{"formula": "Ca8Te3SeCl8", "sg": "#12", "xc": "r2SCAN", "density [g/cm³]": 3.124, "mean distance to the nearest neighbour [Å]": 2.823, "lattice constant a [Å]": 13.14, "lattice constant b [Å]": 12.41, "lattice constant c [Å]": 7.188, "β of the conventional cell [°]": 104.8}
{"formula": "Cu5Ir", "sg": "#123", "xc": "MACE-MPA-0 (machine-learned potential)", "elastic constant C44 [GPa]": 92.12, "Poisson's ratio (Hill average)": 0.352, "longitudinal speed of sound in a polycrystal [km/s]": 4.398, "transverse speed of sound in a polycrystal [km/s]": 2.104, "elastic Debye temperature [K]": 303.6}